formula; symmetry; method; remark; ω_max(Γ) [1/cm]
AgPd4NiSn2; Amm2; MACE-MPA-0 (machine-learned potential); without LO-TO splitting; 179
Mo4V; I4/m; PET-OMat-S (machine-learned potential); without LO-TO splitting; 277
Co2NiPd2Al5; P-1; MACE-MPA-0 (machine-learned potential); without LO-TO splitting; 349
Fe13Co2; C2/m; PET-OMat-S (machine-learned potential); without LO-TO splitting; 301
PtRu5Al6; Cmmm; MACE-MPA-0 (machine-learned potential); without LO-TO splitting; 356
Mg3BN3; P4/mmm; r²SCAN; without LO-TO splitting; 1777
Nb2W7; P-3m1; PET-OMat-S (machine-learned potential); without LO-TO splitting; 241
Mg4LaGa3; P4/mmm; GGA-PBEsol; without LO-TO splitting; 276